First-principles data

ωB97M-V//r²SCAN+rVV10 gives trichloro(cyclopentadienyl)hafnium adsorbed on a full inhibitor layer of acetic acid (bound by AcOH + NH2* → C2H3O2* + NH3; 4.3 per nm²), less one molecule per cell, on amorphous Si3N4 with 4.3 NH2 and 4.3 NH per nm² (1.16 nm² cell) (remark: not checked against measurements; one patch of a glass that a learned potential made; the slab has a lower form) a molecular adsorption energy (negative if bound) of -1.71 eV.